Simulation summary

the reaction of the F⁻ anion with SiF3–Ge(GeH3)3 (model compound for SiGe) that cleaves the Si–Ge linkage in water (3 further explicit waters, etchant at 1 mol/L, associative path) was studied in r2SCAN-D4/SMD//B3LYP-D4 (remark: this method missed its lab check), where its G(INT4) − G(separated reactants), bond broken, new group on the center, 25 °C equals -17.3 kJ mol⁻¹, its free energy ΔG at 25 °C of transition state 5 (transfer of hydrogen) relative to the free reactants equals -20.8 kJ mol⁻¹ and its relative free energy of the product complex (PC) at 25 °C, with the sum of the isolated reactants set to zero equals -105.2 kJ mol⁻¹. Within hybrid DFT (HSE06), the complex formed by niobium replacing hafnium and zirconium replacing hafnium (Nb_Hf–Zr_Hf) in monoclinic hafnia (charge 0, spin 1/2, about C1 symmetry, nucleus: Zr with 7 O at 2.04 to 2.27 Å, part of the defect, 3.92 Å from the atom with the most spin) (remark: hardly checked against measurements for such a metal; the isotropic part is numerically unsure by about 3 MHz; the isotropic part lacks core polarization) is found to have a ⁹¹Zr hyperfine interaction tensor eigenvalue closest to zero of -0.18 MHz, an A(⁹¹Zr) principal value (middle in magnitude) of -0.89 MHz and an A(⁹¹Zr) principal value (largest in magnitude) of -2.14 MHz. Within hybrid DFT (HSE06), Gd on Al's site in YAG (Y3Al5O12) (Ia-3d) (on the 16a site with 6 O neighbours at a mean 1.92 Å) (remark: this charge state isn't settled) is found to have a d_min(Gd–O), q = +2 of 2.15 Å, a Gd displacement from the ideal lattice site, charge state +2 of 0.12 Å, a d_min(Gd–O), q = 0 of 2.21 Å and a Gd displacement from the ideal lattice site, charge state 0 of 0.00 Å. An ordered alloy with Si substituting for 1 of 8 N atoms in titanium mononitride (Fm-3m, cubic) (neutral Ti8N7Si cell of symmetry Fm-3m, in tension along [100], other stresses relaxed) was studied in DFT-PBEsol (remark: not checked against measurements; earlier instabilities weren't tested; the pure host has one before its peak), where its theoretical tensile strength, taken at the first true-stress peak equals 31.0 GPa, its critical engineering strain ε_c at peak tensile stress equals 15 % and its Δσ_ideal/σ_ideal(pure host) equals -6.7 %. Within hybrid DFT (HSE06), Cr on Al's site in wurtzite AlN (P63mc) (charge -2, spin 5/2, about C3v symmetry, nucleus: Cr with 4 N at 2.13 to 2.15 Å, part of the defect and with the most spin) is found to have a site spin magnetisation (Voronoi-cell integration) of 4.216 electrons, an integrated s spin density inside the atomic PAW sphere of 0.033 electrons, a local p-channel spin population (PAW-sphere projection) of 0.088 electrons and a d-projected spin magnetization within the atom's PAW sphere of 3.848 electrons. Within DFT (r2SCAN), Li on Be's site next to interstitial H in wurtzite BeO (P63mc) (charge 0, atom: Li with 1 H at 1.68 Å, 4 O at 1.73 to 1.87 Å and 3 Be at 2.16 to 2.19 Å, part of the defect) is found to have a ground-state Bader charge of Li of 0.79 e. Within TASK, interstitial H near the interface of amorphous Al2O3 on SnO(001) (5.3 Å into the SnO from interface 2, bonded to 1 O at charge +1, bonded to 2 Sn at charge -1) (remark: one site in one model; the same calculation in HSE06 missed its lab check) is found to have an E_t − E_v (+1/-1), SnO of 0.37 eV. Within LAK on r2SCAN geometries, an O atom (bonded to 4 Zn; 2.88 Å from the defect) at interstitial H (charge -1; as H on metal; nearest metals Zn at 1.7 Å, In at 1.9 Å, Zn at 2.2 Å, In at 2.5 Å and Zn at 2.9 Å) in indium zinc oxide (amorphous, 1 In per 3 Zn) (remark: such values missed their lab check; a learned potential made the glass; usually not the lowest form at this charge) is found to have a nuclear quadrupole coupling constant C_Q of ¹⁷O of -2.46 MHz. Within transition-state theory with Eckart tunneling on PW6B95-D3(BJ)//ωB97X-D3(BJ), the vapor-phase conversion of Nb(CH3)3Cl2 and CH3 into Nb(CH3)3Cl and CH3Cl by an abstraction mechanism (remark: not checked against measurements) is found to have a log₁₀ of the rate coefficient in cm³ molecule⁻¹ s⁻¹ at 100 °C in the high-pressure limit of -19.5, a log₁₀ of the rate coefficient in cm³ molecule⁻¹ s⁻¹ at 200 °C in the high-pressure limit of -18.0, a log₁₀ of the rate coefficient in cm³ molecule⁻¹ s⁻¹ at 300 °C in the high-pressure limit of -17.0 and a log₁₀ of the rate coefficient in cm³ molecule⁻¹ s⁻¹ at 400 °C in the high-pressure limit of -16.3. F diffusion along the Σ7 (321)[-111] symmetric tilt grain boundary in bcc W was studied in RPBE (remark: the same calculation in r2SCAN missed its lab check), where its Q along [-111] (formation + migration) equals 0.37 eV, its Q along [1-45] (formation + migration) equals 3.08 eV, its minimum activation energy over directions, referenced to bulk diffusion equals -0.77 eV and its segregation-corrected activation energy difference, Q_gb + E_seg − Q_bulk (easiest direction) equals -3.66 eV. Within rev-vdW-DF2, (CH3)2NNH2(a) → N(CH3)2(a) + NH2(a) on Mo(110) precovered with 2.9 × 10¹⁴ (CH3)3CN/cm² (1.75 nm² cell) is found to have a N···N distance in the TS, breaking bond of 1.82 Å, a magnitude of the imaginary frequency at the transition state in the rigid-slab approximation of 510 cm-1, a net atomic Bader charges summed over the adsorbate in the transition state of -0.26 e and a ΔE_ZPE‡ for the forward reaction of -0.07 eV. The complex formed by hafnium replacing yttrium and an interstitial hydrogen atom (Hf_Y–H_i) in bixbyite yttria (charge -1, spin 1/2, on the Y site with 6 O at a mean 2.28 Å, about C1 symmetry, nucleus: Y with 6 O at 2.24 to 2.39 Å, 3.81 Å from the atom with the most spin) was studied in DD-PBE0 on HSE06 geometries, where its site spin magnetisation (Voronoi-cell integration) equals 0.131 electrons. Si2H6 adsorbed on (112)-oriented, Si-terminated tetragonal WSi2 after prior adsorption of 6.4 Br atoms/nm² (1.24 nm² cell) was studied in rev-vdW-DF2 (remark: the surface itself rearranges; the layer has a lower arrangement that the search missed), where its Bader charge on the adsorbate (net) equals 0.00 e, its adsorption-induced work function shift Δφ equals -0.01 eV and its highest-frequency harmonic mode of the adsorbate equals 2162 cm-1. Within transition-state theory on r2SCAN+rVV10, the reaction Si-C + HBr → Si-Br + H-C of one molecule with one Si-C bond in CH2-bridged OSG (SiCOH) with CH2 at 25% of the bridging sites (modeled as Si32C16O48H32) (at one 1.84 Å bond picked as typical, with the attacked Si bonded to 3 O and 1 C, and the leaving C to 2 H and 2 Si at angles of 110°, 110° and 110° to the bond) (remark: not checked against measurements; the glass is a bond-switching model; no tunnelling or back reaction) is found to have a log10 prefactor (s⁻¹, incl. ZPE term, 25 °C) of 11.6, a lg k at 400 °C (rate constant k in s⁻¹, reactant molecule already beside the bond) of -4.7, a log10 per-bond rate (s⁻¹, equilibrated with 1 bar of gas, 400 °C) of -8.1, a log10 prefactor (s⁻¹, incl. ZPE term, 400 °C) of 12.0, a lg k at 900 °C (rate constant k in s⁻¹, reactant molecule already beside the bond) of 2.5 and a log10 per-bond rate (s⁻¹, equilibrated with 1 bar of gas, 900 °C) of -2.2. Within HSE06 on r2SCAN geometries, an O atom (neighbours Zn at 1.95 Å (which has 5 O), In at 2.10 Å (6 O), In at 2.20 Å (5 O), In at 2.36 Å (6 O); 2.47 Å from the defect) at interstitial H (charge -1; as H on metal; nearest metals Zn at 2.0 Å, In at 2.0 Å, Zn at 2.0 Å, Zn at 2.3 Å and Zn at 3.1 Å) in indium zinc oxide (amorphous, 2 In per 1 Zn) (remark: such values missed their lab check; a learned potential made the glass; it may ionize in a larger cell; usually not the lowest form at this charge) is found to have a nuclear quadrupole coupling constant C_Q of ¹⁷O of 2.36 MHz and a quadrupole asymmetry parameter η of 0.82. Mo diffusion along the (11-23)[1-100] symmetric tilt grain boundary in hcp Ru was studied in DFT (r2SCAN) (remark: this method missed its lab check), where its energy of the segregated solute minus that at its most stable site in bulk Ru equals -0.34 eV. Within rev-vdW-DF2//r2SCAN+rVV10, CH4 on C(111):H (diamond, one H per topmost C) (coverage 1.14 per nm², intact) (remark: not checked against measurements) is found to have an energy of adsorption, negative when adsorption is favorable of -0.10 eV. Within DFT-PBEsol, cobalt atoms randomly occupying nickel lattice sites in nickel disilicide (Fm-3m, cubic) (2.9 per 100 lattice sites, or 9% of the Ni sites) is found to have a density of states at the Fermi level of 0.25 states/(eV atom). Interstitial potassium (K_i) diffusion in c-boron nitride (path: the lowest for long-range travel, charge +1) was studied in DFT-PBEsol (remark: not checked against measurements), where its E_m equals 1.48 eV. interstitial-type O defect near the boundary of non-crystalline HfO2 on non-crystalline In3GaZn2O8 (0.8 Å into the amorphous HfO2 from interface 2, bonded to 3 Hf + 1 Zn at charge 0, bonded to 3 Hf + 1 Zn at charge -2) was studied in hybrid DFT (HSE06) (remark: one site in one model; a metastable level; this method missed its lab check), where its E_t − E_v (-1/-2), a-HfO2 equals 1.55 eV and its CTL (-1/-2) depth below the a-HfO2 CBM equals 4.00 eV. Within BEEF-vdW on rev-vdW-DF2 geometries, an ordered monolayer of the carboxylic acid C11H5F17O2 (R-COOH → RCOO* + H*, R = 1H,1H,2H,2H-perfluorodecyl, H* on a surface anion) on bare α-Al2O3(1-102) (2.05 molecules per nm², 1 per cell) (remark: this kind of calculation missed its lab check; such changes were mostly too negative) is found to have a vacuum level shift ΔE_vac on coating, excluding band bending of -1.06 eV. the cleavage of the Si–N bond in the silicon nitride model cluster Si(NH2)F2-N(SiH3)2 by aqueous HF2⁻ in the presence of NH4⁺ (3 further explicit waters, etchant at 1 mol/L, its parts already together, associative path) was studied in ωB97M-V/C-PCM//B3LYP-D4 (remark: this method missed its lab check; probably overstates the barrier, as another protonated group would leave first; ωB97M-V's Si-N barriers are far below those from measured etch rates), where its maximum Gibbs energy rise from the reactants or any minimum to a later transition state at 25 °C equals 38.1 kJ mol⁻¹ and its log10 of the per-bond transition state theory rate in s⁻¹ at 25 °C with 1 M preformed etchant complex equals 6.1. Within TASK, P on Si's site with added H near the interface of HfSiO4 on Si(001) (3.2 Å into the Si from interface 1, the upper (001) face of Si against HfSiO4) (remark: one site in one model; its depth differs with its charge; the same calculation in HSE06 missed its lab check) is found to have a Fermi energy relative to the Si VBM at which charge states +2 and 0 are equally stable of 0.26 eV. niobium replacing one cobalt atom in the outermost layer of the (110) surface of CoSi2 terminated by cobalt and silicon was studied in rev-vdW-DF2 (remark: this method missed its lab check on pure metals), where its E_sub (Nb from Nb(s), Co to FM Co(s)) equals 1.10 eV. near-interface Ga_Hf in an a-HfO2/a-InGa3Zn2O8 stack (6.1 Å into the amorphous HfO2 from interface 1, at a site bonded to 7 O) was studied in hybrid DFT (HSE06) (remark: one site in one model; a metastable level; includes a wider rearrangement of the stack; involves a charge at which the stack's own anions bond to each other; this method missed its lab check; includes rebonding), where its mass-weighted distortion ΔQ (+1/0) equals 9.2 amu^½ Å. Within DD-r2SCAN, the complex formed by scandium replacing magnesium and a vacant magnesium site (Sc_Mg–Va_Mg) in magnesia (Fm-3m, cubic) (in its lowest form at each charge) (remark: the supercell may bias an open shell's anisotropy; not checked against measurements) is found to have a minimum dE_f/dε over defect orientations for biaxial tensile strain in the (001) plane, charge state 0 of -114 meV/%, a biaxial strain coefficient of the defect formation energy ((001) plane, tensile positive), highest value over all orientations, charge state 0 of -64 meV/%, a strain derivative of the defect formation energy for uniaxial stress along [110] (tensile strain positive), charge state 0, minimum over defect orientations of -54 meV/% and a rate of change of the formation energy with uniaxial-stress tensile strain along [110], q = 0, highest value over orientations of -26 meV/%. Within DFT-PBEsol, the band of the Si-N stretch of NH2 bonded to Si (2 modes per cell) at the reacting site after the step N-H* + Si(nPr)(OMe)3 → N-Si(nPr)(OMe)2* + MeOH on (0001)-oriented β-Si3N4 with 6.0 NH2 and 6.0 NH surface species per nm² (1.5 nm² cell) (remark: not checked against measurements; the product may have lower forms) is found to have a per-cell infrared absorption intensity for light polarized normal to the surface of 22 km/mol. the sublimation 1/2 Ga2(C12H26N2O2)2(Me)2(s) → GaC13H29N2O2(g) (C12H26N2O2 has SMILES CN(C)CCN(CC(C)(C)[O-])CC(C)(C)[O-]) (molecular crystal, space group P21/c, 2 formula units per primitive cell, hypothetical packing copied from the Al analogue) was studied in r2SCAN+rVV10//rev-vdW-DF2 (remark: the same calculation in rev-vdW-DF2 missed its lab check on differences between like compounds), where its electronic sublimation energy (no vibrational corrections) equals 160.5 kJ mol⁻¹ and its ΔH_sub(298 K) estimated as ΔE_static − 2RT equals 155.6 kJ mol⁻¹. the reaction Rh(CH2CHCHCH2)(Cp)* + H* → Rh(CH2CHCHCH2)* + CpH* on Rh(100) was studied in harmonic transition-state theory on optB88-vdW//rev-vdW-DF2 (remark: the same calculation in rev-vdW-DF2 missed its lab check on barriers; an adsorbate's ring lies on the surface, and has nearly left its metal; the saddle is only one stage's, and another may be higher; DFT didn't follow the whole path), where its log₁₀(k_1/s⁻¹), forward step, per site with θ = 1 for each adsorbed reactant, T = 200 °C equals 2.7, its log₁₀(k_1/s⁻¹), forward step, per site with θ = 1 for each adsorbed reactant, T = 300 °C equals 4.5 and its log₁₀(k_1/s⁻¹), forward step, per site with θ = 1 for each adsorbed reactant, T = 400 °C equals 5.7. An interstitial tungsten atom (W_i) in ScAl7N8 (Cm, monoclinic) (an ordered alloy, in the growth that favours it most, with chemical potentials relative to the elements of 0 eV for W) was studied in r2SCAN with HSE06 band edges (remark: a lower state may be missing; an unsure finite-size correction; not checked against measurements), where its formation energy at the VBM for charge state -4 equals 30.81 eV. Technetium replacing indium (Tc_In) in bixbyite indium(III) oxide (Ia-3, cubic) (charge +1, spin 3/2, on the In site with 6 O at a mean 2.18 Å, about S6 symmetry, nucleus: O with 4 In at 2.12 to 2.23 Å, 4.08 Å from the atom with the most spin, mean of 6 alike) was studied in r2SCAN on HSE06 geometries (remark: in a test radical the isotropic part was over 25% off the all-electron value), where its isotropic hyperfine interaction with the oxygen-17 nucleus equals -2.44 MHz and its ¹⁷O anisotropic HFCC A_aniso (A∥ = A_iso + 2A_aniso) equals -0.35 MHz. Within DFT (r2SCAN), tungsten carbide (P-6m2, hexagonal) (WC-type structure, in tension along [0001], other stresses relaxed) is found to have a separation of the tungsten–carbon neighbours most extended by the load at 12.5% applied tensile strain of 2.295 Å.